| Crystal | Symmetry | System | Theory | Remark | Result |
|---|---|---|---|---|---|
| Ge3Si4C3 | Cm | - | hybrid DFT (HSE06) | - | calculated Eg 0.00 eV |
| (10-10)-oriented W2Fe3P surface | #194 | 12.3 Å thick | hybrid DFT (HSE06) | doubtful: it includes the strain energy of another functional's geometry | γ_surf 2.94 J/m² |